With r2SCAN, we obtain for PdMoV2 (#123) a mean density of states in a window of roughly ±0.2 eV centred on EF of 1.126 states/eV per atom and an average vF of 2.882 10⁵ m/s.
With PBEsol, we obtain for a (001)-oriented film of BiPdMg4 (~10 Å thick, indexed on the ordered crystal's axes) an a-axis lattice constant of 7.486 angstrom, a b-axis length of 7.486 angstrom, an average nearest-neighbor distance of 2.689 angstrom and a thickness d from the bottommost to the topmost atom of 9.229 angstrom.
With PBEsol, we obtain for Al5Co4Fe (#123) a bulk modulus of 194 GPa.
With sX-LDA, we obtain for CsBr2 (#139) a calculated E_gap of 2.96 eV.
With PBEsol, we obtain for Ga2Mn2Sc2C (100) (#12) (t_film = 4.3 Å) an electron work function of 3.90 eV.
With MEAM (force field), we obtain for AlPt5 (#123) a wavenumber of the lowest-lying optical phonon at the Brillouin zone centre (negative if imaginary) of 59.03 cm⁻¹.
With PET-OMat-S (machine-learned potential), we obtain for the (110) surface of VRuCoGa (P4mm) (4.2 Å film) a surface energy of 1.80 J/m².
Calculations on Cu2BeBr4 (#121) with SCAN+rVV10 (remark: doubtful: it includes the strain energy of another functional's geometry) yield a ΔEf of -0.81 eV per atom.